amorphous InGaZnO4 of low density (4.75 g/cm³), O atom (neighbours Ga at 1.85 Å (which has 4 O), In at 2.13 Å (5 O), In at 2.14 Å (5 O)), defect-free, quenched sample 1
functional: r2SCAN meta-GGA
remark: not checked against measurements; a learned potential made the glass
initial-state O 1s binding-energy shift (relative to its element's mean in the defect-free film): -0.01 eV